1. Zr3Mo2Co2Si2 (space group P21): DFT (r2SCAN) (remark: the magnetic order is undecided) largest atom-resolved magnetic moment 1.38 μB, μ0M 0.00 T, modulus of the electron spin polarization P(EF) 0.00 %, energy of the lowest non-ferromagnetic order relative to the ferromagnetic state -2 meV per magnetic atom
2. Ti5SiSb2 (space group No. 140): DFT (r2SCAN) incompressibility 131 GPa
3. Ti2ScC2N(1 1 0) slab (space group No. 139): DFT (r2SCAN) E_surf 1.63 J/m2
4. BiNi2TiO6 (space group P21): r2SCAN+U+rVV10 largest atom-resolved magnetic moment 1.71 μB, μ0M 0.00 T, energy of the lowest non-ferromagnetic order relative to the ferromagnetic state -26 meV per magnetic atom
5. Cs15BiP4O16Se4(1 2 1) slab (space group No. 1): DFT (r2SCAN) E_surf 0.19 J/m2
6. Be4CuLi (space group No. 216): DFT (r2SCAN) shear elastic modulus 120 GPa, modulus of elasticity in tension 261 GPa
7. SnNi9(1 1 0) slab (space group No. 65): DFT (r2SCAN) electron work function 4.63 eV
8. MgCuLiSiS4 (space group No. 82): DFT (r2SCAN) shear elastic modulus 25 GPa, modulus of elasticity in tension 66 GPa
9. Li2CrSi4O10 (space group P-1): r2SCAN+U+rVV10 shear elastic modulus 34 GPa, modulus of elasticity in tension 85 GPa
10. MnLiSi (space group No. 129): DFT (r2SCAN) volume per atom 15.5 A^3/atom
11. SrCuS2O6 (space group P21): hybrid DFT (HSE06) theoretical min. direct gap 1.59 eV, density 3.71 g/cc
12. InBiO4 (space group No. 14): DFT (r2SCAN) volume per atom 13.4 A^3/atom